DFT (LDA) run on CsKCl2 (P4/mmm) finished: mean electronic relative permittivity = 2.996, long-wavelength refractive index (mean over directions) = 1.731, birefringence (extraordinary less ordinary index) = 0.006
DFT-PBE run on GaBAl₂N₄ (Pm) finished: mean electronic relative permittivity = 5.006, long-wavelength refractive index (mean over directions) = 2.237
DFT-PBEsol run on Ca2HfGeO6 (Fm-3m) finished: mean electronic relative permittivity = 4.295, long-wavelength refractive index (mean over directions) = 2.072, birefringence (extraordinary less ordinary index) = 0.000
DFT-PBE run on CdMg₂ZnSe₄ (P4̄2m) finished: mean electronic relative permittivity = 5.864, long-wavelength refractive index (mean over directions) = 2.421
DFT-r2SCAN run on SnGe₃S₆Se₂ (P1) finished: mean electronic relative permittivity = 5.540, long-wavelength refractive index (mean over directions) = 2.354
r2SCAN+D3(BJ) run on ScGaYAlN₄ (Pm) finished: mean electronic relative permittivity = 5.757, long-wavelength refractive index (mean over directions) = 2.399
DFT-r2SCAN run on BaCaZnN₂ (Cmcm) (remark: doubtful) finished: mean electronic relative permittivity = 6.114, long-wavelength refractive index (mean over directions) = 2.473
DFT-PBE run on Li₄GeS₃O (Cmc2₁) finished: mean electronic relative permittivity = 4.222, long-wavelength refractive index (mean over directions) = 2.055
DFT-PBE run on CsKSe₃ (Cmc2₁) (remark: doubtful) finished: mean electronic relative permittivity = 5.274, long-wavelength refractive index (mean over directions) = 2.297
r2SCAN+D4 run on Cu₃AgBr₄ (P4̄3m) (remark: doubtful) finished: mean electronic relative permittivity = 4.989, long-wavelength refractive index (mean over directions) = 2.234
DFT-r2SCAN run on ZrSiO₄ (P2) finished: mean electronic relative permittivity = 2.745, long-wavelength refractive index (mean over directions) = 1.657; vs measured: ZrSiO4 (phase not stated): electronic permittivity 3.8 (refractive index squared); ZrSiO4 (zircon): refractive index 1.923 (at 589 nm, 293 K, birefringent crystal)
DFT-PBEsol run on In₂AlGaO₆ (R3) finished: mean electronic relative permittivity = 4.440, long-wavelength refractive index (mean over directions) = 2.107, birefringence (extraordinary less ordinary index) = -0.061
DFT-PBEsol run on ScInAl₂N₄ (P2/m) finished: mean electronic relative permittivity = 7.629
DFT (LDA) run on BaS₂ (C2/c) finished: mean electronic relative permittivity = 5.913, long-wavelength refractive index (mean over directions) = 2.432
DFT-PBE run on HfTiO₄ (I4̄m2) finished: mean electronic relative permittivity = 5.388
DFT-PBEsol run on Sr₂ZrTiO₆ (I4/m) finished: mean electronic relative permittivity = 5.389, long-wavelength refractive index (mean over directions) = 2.321, birefringence (extraordinary less ordinary index) = 0.019
r2SCAN+D3(BJ)-ATM run on Sc₂InN₃ (P2₁/m) finished: mean electronic relative permittivity = 8.247
r2SCAN+D3(BJ)-ATM run on MgZn₂Si₃N₆ (P31m) finished: mean electronic relative permittivity = 4.880
DFT-PBEsol run on Ca2TiSnO6 (R3) finished: mean electronic relative permittivity = 4.416, long-wavelength refractive index (mean over directions) = 2.102, birefringence (extraordinary less ordinary index) = -0.188
DFT-PBE run on SnGe2O6 (C2) finished: mean electronic relative permittivity = 3.293, long-wavelength refractive index (mean over directions) = 1.815
PBE+D3(BJ) run on Sn₂S₃Se (P2₁/m) (remark: doubtful) finished: mean electronic relative permittivity = 9.158, long-wavelength refractive index (mean over directions) = 3.026
DFT-PBEsol run on HfSnO4 (I41/amd) finished: mean electronic relative permittivity = 4.936, long-wavelength refractive index (mean over directions) = 2.222, birefringence (extraordinary less ordinary index) = 0.242
DFT-PBEsol run on GeTiO4 (P321) finished: mean electronic relative permittivity = 2.973, long-wavelength refractive index (mean over directions) = 1.724, birefringence (extraordinary less ordinary index) = 0.013
PBE+D3(BJ) run on LaI₃ (R3̄) finished: mean electronic relative permittivity = 4.249, long-wavelength refractive index (mean over directions) = 2.061, birefringence (extraordinary less ordinary index) = -0.101
DFT-PBE run on K₂AgBi (Cmcm) (remark: doubtful) finished: mean electronic relative permittivity = 8.761, long-wavelength refractive index (mean over directions) = 2.960
DFT-PBE run on CeSnO₄ (I4₁/amd) finished: mean electronic relative permittivity = 6.226
DFT-PBEsol run on Cd₃F₂Br₄ (I4/mmm) finished: mean electronic relative permittivity = 3.386
DFT (LDA) run on YScAl2N4 (Pmm2) (remark: doubtful) finished: mean electronic relative permittivity = 8.345, long-wavelength refractive index (mean over directions) = 2.889
PBEsol+D3(BJ) run on zinc-blende AlP (F4̄3m) finished: mean electronic relative permittivity = 8.292, long-wavelength refractive index (mean over directions) = 2.880, birefringence (extraordinary less ordinary index) = 0.000; vs measured: electronic permittivity 7.54, refractive index 3.03 (near band-gap wavelength)
DFT-PBEsol run on NaLiTa₂O₆ (R3) finished: mean electronic relative permittivity = 3.946, long-wavelength refractive index (mean over directions) = 1.986, birefringence (extraordinary less ordinary index) = -0.350
DFT-PBEsol run on ScIn₃O₆ (R3) finished: mean electronic relative permittivity = 4.832
DFT-PBE run on Na₂BaMgPNO₈ (P3) finished: mean electronic relative permittivity = 2.865, long-wavelength refractive index (mean over directions) = 1.692, birefringence (extraordinary less ordinary index) = -0.012